Simulation summary

amorphous InGaZnO4 with 6.9 OH per nm², surface Ga atom (bonded to H and 3 O; 0.9 Å below the adsorbate-free surface's top heavy atom) beside reacted trisilylamine (split into H8NSi3 (on O) and H (on Ga)), coverage 0.86 per nm² by r2SCAN+rVV10 (remark: one small patch, and a learned potential made the glass; the surface is metastable, as it has a lower form; other products may be lower) -> gallium–hydrogen bond length 1.54 Å, min. Ga-O bond distance 1.84 Å, max. Ga-O bond distance 1.96 Å